According to optB88-vdW on rev-vdW-DF2 geometries, an ordered monolayer of the thiol C10H5F17S (R-SH → RS* + ½ H2, R = 1H,1H,2H,2H-perfluorodecyl) on bare WC(0001), ending in W (remark: this kind of calculation missed its lab check) has a surface coverage that minimizes the energy per molecule (out of 2.28, 2.73 and 3.42) of 2.73 molecules/nm².